RPBE on r²SCAN+rVV10 geometries predicts that a shorted capacitor of polar (Pca21) Hf0.5Zr0.5O2 (111) between Ru(0001) electrodes (6 cation planes thick, ordered alloy, hcp Ru strained to fit the film, abrupt single-domain model, polarization counted from cubic fluorite, with Pt in place of the metal of the electrode's first plane at its top interface) (remark: not checked against measurements) has a difference between the polarities in the two interfaces' mean electron barrier (polarized up minus down) of -0.21 eV and an energy difference between the polarities (polarized up minus down) of -0.29 J/m².